Calculated properties

As measured, Se0.5Te0.5 (alloy, P3121) has an optical gap of 0.75 eV (approximate, nominal composition, optical absorption). We ran r2SCANh on Te3Se3 (R3) and found that its calculated smallest direct band-gap energy E_g,dir is 1.89 eV, its density ρ is 5.13 g cm⁻³ and its ΔE vs. competing phases is 4 meV/atom. When a (210)-oriented V2Nb surface (Fd-3m) is calculated with r2SCAN+rVV10, the E_vac − E_F is 3.85 eV.